First-principles data

sinoite (Si2N2O), substitutional boron on the silicon site complexed with the hydrogen interstitial (B_{Si}–H_{i}), ground-state structure at each charge state q; DFT (r2SCAN) (remark: not checked against measurements); algebraically smallest eigenvalue of Pij, the elastic dipole tensor, in the 0 charge state (positive if the crystal expands): -7.2 eV; intermediate principal elastic dipole component, charge 0 (sign convention: positive = expansive): -4.0 eV; largest eigenvalue of the defect force-dipole tensor at charge 0 (positive when the defect expands the lattice): 5.9 eV
diamond cubic Si (Fd-3m), Te on Si's site next to a vacancy of Si, in the lowest form on its migration path; DFT (PBEsol) (remark: the same calculation in r2SCAN missed its lab check); algebraically smallest eigenvalue of Pij, the elastic dipole tensor, in the 0 charge state (positive if the crystal expands): -7.3 eV; intermediate principal elastic dipole component, charge 0 (sign convention: positive = expansive): -7.3 eV; largest eigenvalue of the defect force-dipole tensor at charge 0 (positive when the defect expands the lattice): -1.0 eV
alpha-Ti, substitutional manganese (MnTi); RPBE (remark: the same calculation in PBEsol missed its lab check); P_min, lowest principal value of the elastic dipole tensor Pij (P > 0 for expansion): -2.7 eV; median of the three elastic dipole tensor eigenvalues (positive when the crystal tends to expand): -2.7 eV; maximum eigenvalue of the elastic dipole tensor Pij (positive = expansive): -2.6 eV
alpha-quartz SiO2 (P3221), Ir on Si's site, in its lowest form at each charge; hybrid DFT (HSE06) (remark: the supercell may bias an open shell's anisotropy; not checked against measurements); lowest principal value of the defect elastic dipole, q = -1, Fermi energy at the valence-band maximum (expansion positive): -7.3 eV; intermediate principal component of the defect elastic dipole in charge state -1, Fermi energy at the valence-band maximum, positive for a defect that expands the host: 6.3 eV; largest principal value of the elastic dipole tensor in charge state -1 with the Fermi level at the VBM (positive for lattice expansion): 8.8 eV
cubic Y2O3, oxygen self-interstitial complexed with an oxygen self-interstitial (O_{i}–O_{i}), ground-state structure at each charge state q; hybrid DFT (HSE06) (remark: not checked against measurements); lowest principal value of the defect elastic dipole, q = -2, Fermi energy at the valence-band maximum (expansion positive): 12.7 eV; intermediate principal component of the defect elastic dipole in charge state -2, Fermi energy at the valence-band maximum, positive for a defect that expands the host: 16.6 eV; largest principal value of the elastic dipole tensor in charge state -2 with the Fermi level at the VBM (positive for lattice expansion): 22.1 eV
α-Al2O3, substitutional nitrogen on the oxygen site complexed with a vacancy on the oxygen sublattice (NO–VO), in the lowest-energy configuration along its migration path; DFT (PBEsol) (remark: a rival form or path lies close; not checked against measurements); lowest principal value of the defect elastic dipole, q = +1, Fermi energy at the valence-band maximum (expansion positive): 0.7 eV; intermediate principal component of the defect elastic dipole in charge state +1, Fermi energy at the valence-band maximum, positive for a defect that expands the host: 6.2 eV; largest principal value of the elastic dipole tensor in charge state +1 with the Fermi level at the VBM (positive for lattice expansion): 13.2 eV
4H-SiC (P63mc), C on Si's site next to F on C's site, in its lowest form at each charge; DD-r2SCAN (remark: not checked against measurements); lowest principal value of the defect elastic dipole, q = +2, Fermi energy at the valence-band maximum (expansion positive): -15.3 eV; intermediate principal component of the defect elastic dipole in charge state +2, Fermi energy at the valence-band maximum, positive for a defect that expands the host: -10.4 eV; largest principal value of the elastic dipole tensor in charge state +2 with the Fermi level at the VBM (positive for lattice expansion): 9.2 eV
orthorhombic NiSi (Pnma), substitutional gallium on the nickel site complexed with a vacancy on the nickel sublattice (GaNi–VNi), in the lowest-energy configuration along its migration path; RPBE (remark: a rival form or path lies close; not checked against measurements); P_min, lowest principal value of the elastic dipole tensor Pij (P > 0 for expansion): 0.1 eV; median of the three elastic dipole tensor eigenvalues (positive when the crystal tends to expand): 2.2 eV; maximum eigenvalue of the elastic dipole tensor Pij (positive = expansive): 5.8 eV
HfZrO4 (Pc), substitutional fluorine on the oxygen site complexed with substitutional nitrogen on the oxygen site (FO–NO), ordered phase of the alloy, minimum-energy defect configuration at each q; DFT (r2SCAN) (remark: not checked against measurements); algebraically smallest eigenvalue of Pij, the elastic dipole tensor, in the 0 charge state (positive if the crystal expands): -1.7 eV; intermediate principal elastic dipole component, charge 0 (sign convention: positive = expansive): 4.6 eV; largest eigenvalue of the defect force-dipole tensor at charge 0 (positive when the defect expands the lattice): 6.1 eV
alpha-GaN, substitutional magnesium on the gallium site complexed with a vacancy on the nitrogen sublattice (MgGa–VN), ground-state structure at each charge state q; DD-r2SCAN (remark: not checked against measurements); lowest principal value of the defect elastic dipole, q = +2, Fermi energy at the valence-band maximum (expansion positive): 10.3 eV; intermediate principal component of the defect elastic dipole in charge state +2, Fermi energy at the valence-band maximum, positive for a defect that expands the host: 17.2 eV; largest principal value of the elastic dipole tensor in charge state +2 with the Fermi level at the VBM (positive for lattice expansion): 19.3 eV
CuAu-type InGaAs2, substitutional silicon on the gallium site complexed with a vacancy on the indium sublattice (SiGa–VIn), ordered phase of the alloy, minimum-energy defect configuration at each q; DFT (r2SCAN) (remark: not checked against measurements); algebraically smallest eigenvalue of Pij, the elastic dipole tensor, in the 0 charge state (positive if the crystal expands): -14.7 eV; intermediate principal elastic dipole component, charge 0 (sign convention: positive = expansive): -13.3 eV; largest eigenvalue of the defect force-dipole tensor at charge 0 (positive when the defect expands the lattice): -5.8 eV
w-AlN, substitutional boron on the aluminum site complexed with substitutional germanium on the aluminum site (BAl–GeAl), ground-state structure at each charge state q; DD-r2SCAN (remark: not checked against measurements); lowest principal value of the defect elastic dipole, q = +1, Fermi energy at the valence-band maximum (expansion positive): -18.0 eV; intermediate principal component of the defect elastic dipole in charge state +1, Fermi energy at the valence-band maximum, positive for a defect that expands the host: -16.7 eV; largest principal value of the elastic dipole tensor in charge state +1 with the Fermi level at the VBM (positive for lattice expansion): -6.4 eV
β-Ga2O3 (C2/m), substitutional nickel on the gallium site (NiGa), ground-state structure at each charge state q; hybrid DFT (HSE06) (remark: the supercell may bias an open shell's anisotropy; not checked against measurements); algebraically smallest eigenvalue of Pij, the elastic dipole tensor, in the 0 charge state (positive if the crystal expands): -4.7 eV; intermediate principal elastic dipole component, charge 0 (sign convention: positive = expansive): -3.7 eV; largest eigenvalue of the defect force-dipole tensor at charge 0 (positive when the defect expands the lattice): 0.9 eV
zinc-blende AlAs, substitutional cobalt on the aluminum site (CoAl), ground-state structure at each charge state q; hybrid DFT (HSE06) (remark: not checked against measurements); algebraically smallest eigenvalue of Pij, the elastic dipole tensor, in the 0 charge state (positive if the crystal expands): -4.9 eV; intermediate principal elastic dipole component, charge 0 (sign convention: positive = expansive): 1.4 eV; largest eigenvalue of the defect force-dipole tensor at charge 0 (positive when the defect expands the lattice): 1.4 eV
InGaZnO4 (P2/m), gallium antisite on the zinc site complexed with a vacancy on the indium sublattice (GaZn–VIn), cation-ordered phase, lowest-total-energy configuration at each defect charge; HSEsol (remark: not checked against measurements); lowest principal value of the defect elastic dipole, q = -2, Fermi energy at the valence-band maximum (expansion positive): -3.5 eV; intermediate principal component of the defect elastic dipole in charge state -2, Fermi energy at the valence-band maximum, positive for a defect that expands the host: -0.4 eV; largest principal value of the elastic dipole tensor in charge state -2 with the Fermi level at the VBM (positive for lattice expansion): -0.1 eV
rhombohedral LaAlO3 (R-3c), vacancy of Al next to interstitial H, in its lowest form at each charge; hybrid DFT (HSE06) (remark: rough, as the host's stress is far from linear; not checked against measurements); lowest principal value of the defect elastic dipole, q = -2, Fermi energy at the valence-band maximum (expansion positive): 5.4 eV; intermediate principal component of the defect elastic dipole in charge state -2, Fermi energy at the valence-band maximum, positive for a defect that expands the host: 11.1 eV; largest principal value of the elastic dipole tensor in charge state -2 with the Fermi level at the VBM (positive for lattice expansion): 11.5 eV
rutile GeO2 (P42/mnm), As on Ge's site next to a vacancy of Ge, in its lowest form at each charge; hybrid DFT (HSE06) (remark: the supercell may bias an open shell's anisotropy; not checked against measurements); lowest principal value of the defect elastic dipole, q = -2, Fermi energy at the valence-band maximum (expansion positive): 0.8 eV; intermediate principal component of the defect elastic dipole in charge state -2, Fermi energy at the valence-band maximum, positive for a defect that expands the host: 8.5 eV; largest principal value of the elastic dipole tensor in charge state -2 with the Fermi level at the VBM (positive for lattice expansion): 9.4 eV
periclase (MgO), substitutional fluorine on the oxygen site complexed with substitutional fluorine on the oxygen site (FO–FO), ground-state structure at each charge state q; DFT (r2SCAN) (remark: not checked against measurements); algebraically smallest eigenvalue of Pij, the elastic dipole tensor, in the 0 charge state (positive if the crystal expands): 13.1 eV; intermediate principal elastic dipole component, charge 0 (sign convention: positive = expansive): 14.6 eV; largest eigenvalue of the defect force-dipole tensor at charge 0 (positive when the defect expands the lattice): 21.8 eV
polar orthorhombic HfO2 (Pca21), substitutional nitrogen on the oxygen site complexed with the hydrogen interstitial (N_{O}–H_{i}), ground-state structure at each charge state q; DFT (r2SCAN) (remark: not checked against measurements); algebraically smallest eigenvalue of Pij, the elastic dipole tensor, in the 0 charge state (positive if the crystal expands): 1.3 eV; intermediate principal elastic dipole component, charge 0 (sign convention: positive = expansive): 4.0 eV; largest eigenvalue of the defect force-dipole tensor at charge 0 (positive when the defect expands the lattice): 5.1 eV
β-Si3N4, substitutional technetium on the silicon site (TcSi), ground-state structure at each charge state q; DD-r2SCAN (remark: not checked against measurements); lowest principal value of the defect elastic dipole, q = -1, Fermi energy at the valence-band maximum (expansion positive): 6.3 eV; intermediate principal component of the defect elastic dipole in charge state -1, Fermi energy at the valence-band maximum, positive for a defect that expands the host: 17.8 eV; largest principal value of the elastic dipole tensor in charge state -1 with the Fermi level at the VBM (positive for lattice expansion): 19.6 eV
hexagonal close-packed Ru, substitutional palladium (PdRu); DFT (PBEsol) (remark: this method missed its lab check); P_min, lowest principal value of the elastic dipole tensor Pij (P > 0 for expansion): 1.9 eV; median of the three elastic dipole tensor eigenvalues (positive when the crystal tends to expand): 1.9 eV; maximum eigenvalue of the elastic dipole tensor Pij (positive = expansive): 2.9 eV
zinc-blende SiGe (F-43m), hafnium interstitial (Hf_{i}), ordered phase of the alloy, lowest-energy point on the hopping path; hybrid DFT (HSE06) (remark: not checked against measurements); algebraically smallest eigenvalue of Pij, the elastic dipole tensor, in the 0 charge state (positive if the crystal expands): 6.9 eV; intermediate principal elastic dipole component, charge 0 (sign convention: positive = expansive): 8.1 eV; largest eigenvalue of the defect force-dipole tensor at charge 0 (positive when the defect expands the lattice): 8.1 eV
A-type La2O3, substitutional nitrogen on the oxygen site complexed with a vacancy on the oxygen sublattice (NO–VO), in the lowest-energy configuration along its migration path; DFT (PBEsol) (remark: a rival form or path lies close; not checked against measurements); lowest principal value of the defect elastic dipole, q = -1, Fermi energy at the valence-band maximum (expansion positive): 5.2 eV; intermediate principal component of the defect elastic dipole in charge state -1, Fermi energy at the valence-band maximum, positive for a defect that expands the host: 8.7 eV; largest principal value of the elastic dipole tensor in charge state -1 with the Fermi level at the VBM (positive for lattice expansion): 9.1 eV
C54-TiSi2, boron interstitial (B_{i}), in the lowest-energy configuration along its migration path; DFT (r2SCAN) (remark: not checked against measurements); P_min, lowest principal value of the elastic dipole tensor Pij (P > 0 for expansion): 0.9 eV; median of the three elastic dipole tensor eigenvalues (positive when the crystal tends to expand): 5.5 eV; maximum eigenvalue of the elastic dipole tensor Pij (positive = expansive): 6.7 eV
bixbyite In2O3 (Ia-3), Al on In's site next to C on O's site, in its lowest form at each charge; DD-r2SCAN (remark: not checked against measurements); lowest principal value of the defect elastic dipole, q = +2, Fermi energy at the valence-band maximum (expansion positive): 0.4 eV; intermediate principal component of the defect elastic dipole in charge state +2, Fermi energy at the valence-band maximum, positive for a defect that expands the host: 8.4 eV; largest principal value of the elastic dipole tensor in charge state +2 with the Fermi level at the VBM (positive for lattice expansion): 18.1 eV
rutile SnO2, substitutional indium on the tin site complexed with the hydrogen interstitial (In_{Sn}–H_{i}), ground-state structure at each charge state q; hybrid DFT (HSE06) (remark: the supercell may bias an open shell's anisotropy; not checked against measurements); lowest principal value of the defect elastic dipole, q = +1, Fermi energy at the valence-band maximum (expansion positive): 1.0 eV; intermediate principal component of the defect elastic dipole in charge state +1, Fermi energy at the valence-band maximum, positive for a defect that expands the host: 10.3 eV; largest principal value of the elastic dipole tensor in charge state +1 with the Fermi level at the VBM (positive for lattice expansion): 17.5 eV
hafnon (HfSiO4), phosphorus interstitial (P_{i}), in the lowest-energy configuration along its migration path; DFT (r2SCAN) (remark: not checked against measurements); lowest principal value of the defect elastic dipole, q = -1, Fermi energy at the valence-band maximum (expansion positive): 10.3 eV; intermediate principal component of the defect elastic dipole in charge state -1, Fermi energy at the valence-band maximum, positive for a defect that expands the host: 22.1 eV; largest principal value of the elastic dipole tensor in charge state -1 with the Fermi level at the VBM (positive for lattice expansion): 36.5 eV
anatase TiO2 (I41/amd), substitutional tin on the titanium site (SnTi), ground-state structure at each charge state q; DD-r2SCAN (remark: the supercell may bias an open shell's anisotropy; not checked against measurements); lowest principal value of the defect elastic dipole, q = +1, Fermi energy at the valence-band maximum (expansion positive): 8.0 eV; intermediate principal component of the defect elastic dipole in charge state +1, Fermi energy at the valence-band maximum, positive for a defect that expands the host: 10.3 eV; largest principal value of the elastic dipole tensor in charge state +1 with the Fermi level at the VBM (positive for lattice expansion): 14.2 eV
c-BN, substitutional oxygen on the nitrogen site complexed with a vacancy on the boron sublattice (ON–VB), ground-state structure at each charge state q; DD-r2SCAN (remark: not checked against measurements); lowest principal value of the defect elastic dipole, q = -2, Fermi energy at the valence-band maximum (expansion positive): 4.0 eV; intermediate principal component of the defect elastic dipole in charge state -2, Fermi energy at the valence-band maximum, positive for a defect that expands the host: 5.8 eV; largest principal value of the elastic dipole tensor in charge state -2 with the Fermi level at the VBM (positive for lattice expansion): 5.8 eV
rock-salt TaC (Fm-3m), interstitial H, in the lowest form on its migration path; DFT (PBEsol) (remark: not checked against measurements); P_min, lowest principal value of the elastic dipole tensor Pij (P > 0 for expansion): 3.5 eV; median of the three elastic dipole tensor eigenvalues (positive when the crystal tends to expand): 7.7 eV; maximum eigenvalue of the elastic dipole tensor Pij (positive = expansive): 7.7 eV
fcc Rh, substitutional silicon complexed with a monovacancy (SiRh–VRh), in the lowest-energy configuration along its migration path; DFT (r2SCAN) (remark: the same calculation in PBEsol missed its lab check); P_min, lowest principal value of the elastic dipole tensor Pij (P > 0 for expansion): -12.9 eV; median of the three elastic dipole tensor eigenvalues (positive when the crystal tends to expand): -11.1 eV; maximum eigenvalue of the elastic dipole tensor Pij (positive = expansive): -10.9 eV
baddeleyite (ZrO2), substitutional tantalum on the zirconium site complexed with a vacancy on the zirconium sublattice (TaZr–VZr), in the lowest-energy configuration along its migration path; hybrid DFT (HSE06) (remark: a rival form or path lies close; not checked against measurements); lowest principal value of the defect elastic dipole, q = -3, Fermi energy at the valence-band maximum (expansion positive): -5.4 eV; intermediate principal component of the defect elastic dipole in charge state -3, Fermi energy at the valence-band maximum, positive for a defect that expands the host: 1.0 eV; largest principal value of the elastic dipole tensor in charge state -3 with the Fermi level at the VBM (positive for lattice expansion): 12.0 eV